Simulation summary

| Formula | Symmetry | Case | Theory | IP [eV] |
|---|---|---|---|---|
| ordered InP0.5Sb0.5(11-20) | R3m, #160 | thickness t = 8.9 Å | PBEsol | 4.76 |
| In3PAs2 | Imm2 | (010) surface, 19.2 Å film | PBEsol | 4.90 |
| SnBiSbTe4 | R3m, #160 | 2D sheet, 1 monolayer | SCAN | 5.09 |
| zinc blende BAs(110) | - | thickness t = 8.5 Å | PBE | 5.19 |